Computed values

According to HSE06 on r2SCAN geometries, an O atom (bonded to 1 In, 1 Ga and 1 Zn; 2.43 Å from the defect) at interstitial H (charge -1; as H on metal; nearest metals Ga at 1.6 Å, Zn at 1.8 Å, Ga at 2.9 Å, In at 3.0 Å and Ga at 3.2 Å) in amorphous InGaZnO4 (remark: such values missed their lab check; a learned potential made the glass; usually not the lowest form at this charge) has a C_Q (e²qQ/h) of ¹⁷O of 5.54 MHz.